At the hybrid DFT (HSE06) level, Cl$_{2}$Sn (#176) shows a calculated direct band gap of 3.65 eV. Measurements on Cl2Sn (Pnma) find a band gap of 3.9 eV.
At the r²SCANh level, Ba2MnO3 (C2221) shows a calculated direct band gap of 3.09 eV and a density ρ of 5.97 g/cm³.
At the hybrid DFT (HSE06) level, P$_{2}$Ra$_{2}$Zn (#72) shows a calculated direct band gap of 1.45 eV.
According to hybrid DFT (HSE06), Au$_{2}$CsSb (#180) has a calculated direct band gap of 1.90 eV, a density ρ of 5.79 g/cm³ and a decomposition energy ΔE$_{d}$ (compound minus competing phases) of -59 meV/atom.